Compound; Symmetry; Functional; Remark; Average Zr-site bond length (6 nearest neighbors) [Å]
HfZr3O8; P2; DFT (PBEsol); -; 2.106
ordered Hf₀.₅Zr₀.₅N; C2/m, monoclinic; DFT (PBEsol); -; 2.318
ZrHfCN; Cm; r2SCAN meta-GGA; -; 2.314
ZrTa2W2Cr; C2/m; DFT (PBEsol); -; 2.651
Ta₄WZr₂C₇; Cm, monoclinic; r2SCAN meta-GGA; -; 2.309
Zr3VS8; P2/m; PBE+D3(BJ); -; 2.539
Zr4S5TeSe2; Cm; DFT (PBEsol); -; 2.622
Ruddlesden-Popper Ba₂ZrO₄; I4/mmm, tetragonal; DFT (PBEsol); doubtful; 2.092
ordered Hf₀.₅Zr₀.₅O₂; Pc, monoclinic; DFT (PBE); -; 2.153
ordered ZrS₀.₂₅Se₀.₂₅Te₁.₅; Pm, monoclinic; rev-vdW-DF2; -; 2.851
Mg₄ZrSnO₈; P2/m, monoclinic; DFT (PBEsol); doubtful; 2.092
ZrTaSe₂Te₂; Cm, monoclinic; PBE+D3(BJ); -; 2.817
Ca₂ZrTeO₆; C2/m, monoclinic; DFT (PBE); -; 2.111
HfZr₂SiO₈; Pm, monoclinic; r2SCAN meta-GGA; -; 2.091
Sr₂ZrSnO₆; P4/mbm, tetragonal; DFT (PBE); doubtful; 2.099
HfTi2ZrN4; P2/m; DFT (PBE); -; 2.255
ordered Sr₀.₅Ca₀.₅Zr₀.₅Ti₀.₅O₃; F4̄3m, cubic; DFT (PBE); doubtful; 2.069
ZrSSe; Cm; DFT (PBEsol); -; 2.614
W3ZrO8; P2/m; DFT (PBE); -; 2.138
ZrMo₃N₄; P2/m, monoclinic; DFT (PBE); -; 2.261
Zr4S7Se; Pm; PBE+D3(BJ); -; 2.573
Zr4Se3Te5; Pm; rev-vdW-DF2; -; 2.845
ordered Hf₀.₅Zr₀.₅S₂; P2/m, monoclinic; PBE+D3(BJ); -; 2.556
HfTiZr2S8; C2/m; r2SCAN meta-GGA; -; 2.564